| formula | case | theory | remark | ground-state Bader charge of N [e] | change in N Bader charge relative to the perfect crystal [e] |
|---|---|---|---|---|---|
| β-Si₃N₄ | pair made of a nitrogen vacancy and hafnium replacing silicon, charge +3, on the N site with 3 Si at 1.73 Å, atom: N with 2 Si at 1.72 to 1.73 Å and 1 Hf at 1.98 Å, 2.0 Å from the defect | DFT-r2SCAN | the vacancy's electrons may be shared out unevenly | -2.04 | 0.27 |